First-principles data

We ran TASK on interstitial H near the a-Al2O3/a-In3GaZn2O8 interface (d = 3.2 Å from interface 1 into a-Al2O3, bonding: 1 O (q = +1), 3 Al (q = -1)) (remark: one site in one model; shallow levels aren't counted) and found that its only stable charge state within the gap of amorphous In3GaZn2O8 is 1 e.
We ran RPBE on rescaled PBEsol geometries on a free-standing 0.4 nm thick (111) film of Co in Fm-3m (2 atomic layers) and found that its maximum atomic magnetic moment is 1.74 μ_B and its net total of the atom-resolved magnetic moments (2-atom cell) is 3.48 μ_B.
When an O vacancy near the interface of amorphous SiO2 on amorphous InGaZnO4 (3.1 Å into the amorphous InGaZnO4 from interface 2, total charge 0, reaction: the O vacancy + H2 → 2 H on its cations) is calculated with r2SCAN+rVV10 (remark: one path at one site in one model; an end point may not be fully relaxed; more than one step, with one saddle converged; the path dips below its end; not checked against measurements), the activation energy for the reverse reaction, Ea,r is 1.04 eV.
When an isolated pair of neutral Sc and Pd atoms (lowest electronic state found, relative to the separate atoms) is calculated with scalar-relativistic MP2 (remark: not checked against measurements; far from CCSD(T), as second order isn't enough), the V(r = 1.4 Å) is 12.94 eV.
When the Pd-Al compound PdAl in P213, cubic (Pd excess of 0.2 at.%) is calculated with r2SCAN + transition-state theory with r2SCAN vibrations (remark: this method missed its lab check on diffusion in compounds), the activation energy for net-transport (not tracer) diffusion of Al at 300 °C is 1.99 eV, the log10 D_Al (cm²/s) at 100 °C, net transport, not tracer is -29.6, the log10 D_Al (cm²/s) at 300 °C, net transport, not tracer is -20.3, the log10 D_Al (cm²/s) at 400 °C, net transport, not tracer is -17.7, the frequency factor D0 for net Al transport (not the tracer value) is 0.002 cm²/s and the activation volume describing the pressure dependence of the net-transport, non-tracer diffusivity of Al is 0.88 atomic volumes.
When solid Mo(C12H18)(CO)3 (C12H18 has SMILES Cc1c(C)c(C)c(C)c(C)c1C) (molecular crystal, space group Pbca, 8 formula units per primitive cell, hypothetical packing copied from the Cr analogue) is calculated with r2SCAN+rVV10//rev-vdW-DF2 (remark: the same calculation in rev-vdW-DF2 missed its lab check on differences between like compounds), the sublimation energy excluding zero-point and thermal contributions is 138.5 kJ mol⁻¹ and the sublimation enthalpy at 298 K from the static energy with a −2RT correction is 133.5 kJ mol⁻¹.
We ran transition-state theory on ωB97M-V//r2SCAN+rVV10 on the reaction O-H* + SiCl4 → O-SiCl3* + HCl on amorphous Si2N2O with surface coverages of 1.7 nm⁻² for NH2, 3.4 nm⁻² for OH and 3.4 nm⁻² for NH (A = 1.18 nm², P = 10 Pa) (remark: r2SCAN+rVV10 missed its lab check on sticking probabilities; its edge-sharing tetrahedra may be unusually reactive; one patch of a glass that a learned potential made; the slab has a lower form; with estimated vibrations) and found that its Arrhenius activation energy of the surface reaction starting from the adsorbed state at 250 °C is 0.48 eV, its log10 of the first-order rate constant for reaction of the adsorbed species, in s⁻¹, at 250 °C is 6.5, its common logarithm of the rate coefficient for the reverse process (per second) at 250 °C is 5.5 and its log10 of the reactive sticking coefficient at 250 °C is -5.5.
We ran rev-vdW-DF2 on the surface reaction CH3C(C)C(C)(CH3)O_ads → CH3C(C)C(CH3)O_ads + C_ads over Ru(0001) and found that its C–C distance at the transition state (breaking bond) is 2.07 Å, its ν‡ (magnitude of the imaginary frequency, fixed slab) is 447 cm-1, its q_ads(TS), net Bader charge is -1.29 e and its ZPE correction to the forward barrier is -0.06 eV.
We ran optB88-vdW//r2SCAN+rVV10 on the reaction [C3H4F3S]* + MoCl5 → Cl* + [C3H4F3S]MoCl4 at a full inhibitor layer of CF3C2H4SH (bound by CF3C2H4SH + NH2* → C3H4SF3* + NH3; 3.4 per nm²) on a-Si3N4 with 4.3 NH2/nm² and 4.3 NH/nm² (1.16 nm² supercell) (remark: not checked against measurements; an unconfirmed saddle; its edge-sharing tetrahedra may be unusually reactive; one patch of a glass that a learned potential made; the slab has a lower form) and found that its ETS − E(separated reactants) is 0.57 eV and its activation barrier relative to the adsorbed state is 1.36 eV.
When one O2 molecule on free-standing graphene with a six-atom hole (one ring) whose 6 rim atoms are replaced by N is calculated with r2SCAN+rVV10, the change in zero-point energy on going from the free gas to the transition state for passing through is 0.044 eV.
We ran ωB97M-V//ωB97X-D3(BJ) on gaseous WSF (name: fluorosulfidotungsten) (remark: not checked against measurements; a ground state's spin is unsure) and found that its electron affinity (adiabatic) is 2.15 eV and its VDE (anion) is 2.27 eV.
When the ligand transfer F* + AlCl(CH3)2 → CH3* + AlFCl(CH3), which hands CH3 to a top Zn atom (originally bonded to 5 F) on ZnF2(110) facet (1.65 nm² surface cell) is calculated with r2SCAN+rVV10, the length of the newly formed C-Zn bond in the product is 1.94 Å.
When the gas-phase ion-pair formation e⁻ + SiH3(OiPr) → SiH2(OiPr)⁺ + H⁻ + e⁻ is calculated with ωB97M-V//ωB97X-D3(BJ) (remark: not checked against measurements), the reaction threshold energy from thermochemistry at 0 K is 9.84 eV.
We ran DD-r2SCAN on interstitial Ru in monoclinic HfO2 in P21/c, monoclinic (overall spin moment 0 μB when the defect charge is 0, 1 μB when it is -1, metastable arrangement when it is -1) (remark: one charge is never the lowest (negative U); such barriers missed their lab check, and real ones can be far lower) and found that its Marcus barrier for conduction-band electron capture by the 0 charge state is 0.00 eV.
We ran r2SCAN meta-GGA on In,Nb-codoped polar orthorhombic HfO2 (Pca2₁) with 12.5% In and 12.5% Nb on the cation sites (no applied stress, one SQS realization with cell contents Hf24In4Nb4O64) and found that its mean static k value at fixed strain is 23.9, its static dielectric constant along the long a axis at fixed strain is 20.7, its ε22(0), electronic plus ionic, at fixed strain is 26.0 and its low-frequency dielectric constant along [001], the polar axis, at constant strain is 25.0.
When an O atom (bonded to 2 Ga and 1 Zn; 2.76 Å from the defect) at an O vacancy holding one H (charge -1; as H on metal; the missing O was bonded to 1 In and 2 Ga; nearest metals Ga at 1.4 Å, In at 1.9 Å, Ga at 2.1 Å, In at 3.4 Å and Ga at 3.5 Å) in amorphous In-Ga-Zn oxide (In:Ga:Zn = 1:4:1) is calculated with r2SCAN meta-GGA (remark: such values missed their lab check; a learned potential made the glass; metals trap two of the electrons, and in HSE06 such forms are almost never as stable as charge +1), the C_Q(¹⁷O) is 6.16 MHz and the asymmetry parameter of the nuclear quadrupole interaction is 0.38.
When the reaction Hf(NMe2)4 → C8H23HfN4* + H* (by C-H scission; Hf(NMe2)4 = tetrakis(dimethylamido)hafnium) at a full inhibitor layer of butanethiol (bound by BuSH → C4H9S* + H*; 5.1 per nm²) on bare (001) face of TiSi2 in the C54 structure (Strukturbericht notation) (A = 1.57 nm², P = 10 Pa) is calculated with transition-state theory on optB88-vdW//r2SCAN+rVV10 (remark: not checked against measurements; a higher saddle may lie on the way; a product has no bond to the surface, and might desorb; an unconfirmed saddle; the slab has a lower form; with estimated vibrations), the log10 of net reaction events per site per second at 150 °C, disregarding competing reactions is -37.7, the log10 of net reaction events per site per second at 250 °C, disregarding competing reactions is -31.8 and the log10 of net reaction events per site per second at 350 °C, disregarding competing reactions is -27.9.
When a Br atom (in Br3Si; bonded to Si) of reacted SiBr4 (split into Br3Si (on Cu) and Br (on Cu)) on clean Cu(111) (adsorbed at an areal density of 1.14/nm²) is calculated with RPBE ΔSCF on r2SCAN+rVV10 geometries (remark: its lab check passed, but had no case like this; other products may be lower), the Br 3d5/2 core-electron binding energy (CEBE) from EF on a scale anchored to one measured line is 69.17 eV.
When Ce-doped monoclinic HfO2 (P21/c) with 6.25% of cation sites substituted (Hf30Ce2O64 SQS supercell, one configuration, matched to the polar phase's (111) plane at +1% biaxial strain, own lowest-energy orientation) is calculated with HSE06 on r2SCAN+rVV10 geometries (remark: not checked against measurements; the monoclinic phase is strongly distorted), the theoretical bandgap energy (counting any defect levels) is 4.04 eV.
When interstitial Ru in α-Al2O3 (charge +2, atom: Ru with 6 O at 2.05 Å and 2 Al at 2.27 Å, part of the defect) is calculated with r2SCAN ΔSCF (remark: such values missed their lab check, which had only other elements), the Ru 3d core-level shift with respect to Ru_Al in the -1 charge state is 2.60 eV, the initial-state contribution to the Ru 3d core-level shift relative to substitutional Ru on the Al site in charge state -1 is 2.79 eV and the final-state component of the Ru 3d CLS (vs. Ru_Al with q = -1) is -0.19 eV.
We ran B3LYP-D4/C-PCM on the second transition state in the aqueous oxidation of the Si-H bond of Si(OH)-H on an edge of a ten-atom cage cut from silicon and capped with H, as on a (100) face (a cluster model of silicon) by HO2⁻ (3 further explicit waters, etchant at 1 mol/L, multistep oxidation; at this point: H-O forms, Si-H breaks, O-O breaks and H transfer) and found that its length of the Si–H bond to the leaving group is 1.626 Å and its imag. freq. (abs. value) is 653 cm-1.
When the unimolecular dissociation pathway CoF(NH2)⁻ → NH2⁻ + CoF in vacuum is calculated with ωB97M-V//ωB97X-D3(BJ) (remark: not checked against measurements; a ground state's spin is unsure; spin-contaminated), the 0 K dissociation energy is 4.24 eV.
When the aqueous-phase hydrolysis of the Si-O linkage by water in the Si(OH)3-OSi(OH)3 cluster representing SiO2 (associative reaction in pure water with 3 more waters included explicitly) is calculated with B3LYP-D4/C-PCM (remark: this method missed its lab check), the free energy difference at 25 °C between the two points that fix the ωB97M-V barrier (upper minus lower) is 76.7 kJ mol⁻¹.
We ran ωB97M-V//ωB97X-D3(BJ) on dissociative electron ionisation of an isolated Ni(CO)2(PF3) molecule into Ni(CO)2⁺, neutral PF3 and 2 outgoing electrons (remark: not checked against measurements; far from the other functionals; the double hybrid and the other functionals disagree) and found that its reaction threshold energy from thermochemistry at 0 K is 8.46 eV.
We ran PBEsol + Boltzmann transport with a constant mean free path on NaMo6Se8 in R-3 (r2SCAN structure) (remark: not checked against measurements) and found that its orbital contribution to the transverse MR ratio (3-axis avg., B·λ = 100 T·nm) is 1.2 %, its orbital contribution to the transverse MR ratio (3-axis avg., B·λ = 1000 T·nm) is 37 %, its longitudinal orbital magnetoresistance Δρ/ρ at Bℓ = 100 T nm, averaged over three axes is 0.78 % and its longitudinal orbital magnetoresistance Δρ/ρ at Bℓ = 1000 T nm, averaged over three axes is 21 %.
When a free pair of neutral germanium and platinum atoms (state: lowest found, energy reference: free atoms) is calculated with scalar-relativistic MP2 (remark: not checked against measurements; lacks spin-orbit coupling, which matters here), the V(r = 1 Å) is 195.4 eV, the V(r = 1.1 Å) is 121.2 eV, the V(r = 1.2 Å) is 73.57 eV, the V(r = 1.3 Å) is 43.41 eV, the V(r = 1.4 Å) is 24.37 eV and the V(r = 1.5 Å) is 12.30 eV.
We ran transition-state theory on r2SCAN+rVV10 on a single Ni adatom on W(110) (remark: this method missed its lab check on barriers) and found that its jump rate per path along the easiest diffusion direction at 25 °C is 4600 s⁻¹, its jump rate per path along the easiest diffusion direction at 100 °C is 220000 s⁻¹, its jump rate per path along the easiest diffusion direction at 250 °C is 1.7e+07 s⁻¹ and its jump rate per path along the easiest diffusion direction at 400 °C is 2e+08 s⁻¹.
When dissociative electron ionisation of an isolated SnCl(NH2)2 molecule into SnCl(NH2)⁺, neutral NH2 and 2 outgoing electrons is calculated with PBE0-D3(BJ)//ωB97X-D3(BJ) (remark: not checked against measurements), the reaction threshold energy from thermochemistry at 0 K is 10.16 eV.
We ran LAK on r2SCAN geometries on an O atom (bonded to 3 In; 2.71 Å from the defect) at interstitial H (charge -1; as H on metal; nearest metals In at 1.9 Å, In at 2.0 Å, In at 2.4 Å, Ga at 2.7 Å and Ga at 3.2 Å) in amorphous indium gallium oxide with an atomic In:Ga ratio of 2:1 (remark: such values missed their lab check; a learned potential made the glass; usually not the lowest form at this charge) and found that its C_Q(¹⁷O) is 2.06 MHz.
When single Zr atom on unsupported 1H-phase MoS2 monolayer with one substitutional O at an upper-face S site is calculated with HSE06+rVV10 on r2SCAN+rVV10 geometries (remark: not checked against measurements; from below, a trap on the path costs more to leave; assumes that the spin changes freely), the through-sheet diffusion barrier from above, starting at the landing site is 2.67 eV and the Ea for penetration of the sheet from below, from the landing site is 1.17 eV.
When a free pair of neutral titanium and silver atoms (lowest state identified, negative values mean the silver end is negative) is calculated with scalar-relativistic r2SCAN, the μ at 0.25 Å separation is 0.60 D, the μ at 0.3 Å separation is 1.23 D, the μ at 0.35 Å separation is 1.29 D, the μ at 0.4 Å separation is 1.50 D, the μ at 0.45 Å separation is 2.07 D and the μ at 0.5 Å separation is -2.94 D.
We ran r2SCAN-D4//ωB97X-D3(BJ) on the gas-phase EI fragmentation Ta(SH)3 + e⁻ → [Ta(SH)2]⁺ (rearrangement ion) + SH + 2e⁻ (remark: not checked against measurements; a ground state's spin is unsure; the neutral has a lower form) and found that its reaction threshold energy from thermochemistry at 0 K is 9.98 eV.